Calculated properties

At the r2SCAN meta-GGA level, Fe4GeTe (P-62m) shows a theoretical density of 7.01 g/cc, a formation energy with respect to competing phases of 152 meV atom⁻¹, an E_coh per atom of 4.08 eV per atom and a DOS(E_F) of 0.56 per eV per atom. At the r2SCAN meta-GGA level, Pd3AgAu5 (P31m) shows a ΔH_f of -0.1 eV per atom. According to HSE06 hybrid DFT, cubic Mg4As2Se (Fd-3m) has a calculated minimum vertical gap between the valence and conduction bands of 1.17 eV and a calculated band gap including spin-orbit coupling of 1.09 eV. According to GGA-PBEsol, a (001) slab of triclinic K2Mo2O7 (potassium dimolybdate) (P-1) has a VBM depth below vacuum of 6.5 eV.